orthorhombic LiZnGe3 (space group Pmc21, #26) by r2SCAN meta-GGA -> volume 19 Å3/atom
monoclinic CuMoO3 (space group C2/c, #15) by r2SCAN meta-GGA -> volume 15 Å3/atom
Cs5KAsI3 (space group P3m1) by r2SCAN meta-GGA -> volume 63 Å3/atom
triclinic BiVSiO6 (space group P1, #1) by r2SCAN+rVV10 -> volume 13 Å3/atom